DFT results

compound	symmetry	system	method	energy of formation [eV]
Sc4IrCu2In	R-3m	neutral In vacancy, 32-atom cell, from the pure elements	PET-OMat-S (machine-learned potential)	1.57